r2SCAN meta-GGA gives RbB<sub>2</sub>NbO<sub>6</sub> (R-3) (remark: doubtful) a reciprocal of the direction-averaged inverse hole effective mass of 1.995 m_0. rev-vdW-DF2 predicts that TaW3 (Immm) has a calculated bandgap energy of 0.00 eV. Measurements on SiF4 (I-43m) find a density of 2.18 g/cm³. HSE06+D3 gives SiF<sub>4</sub> (silicon tetrafluoride) (I-43m) a mass per unit volume of 2.164 g/cm³, a mean distance to the closest neighbouring atom of 1.564 Å and a first-shell ⟨d⟩ at the F site of 1.564 Å. DFT-LDA gives WMn2Pt (P4/mmm) (+1.6% uniaxial strain along [110]) a calculated bandgap energy of 0.00 eV.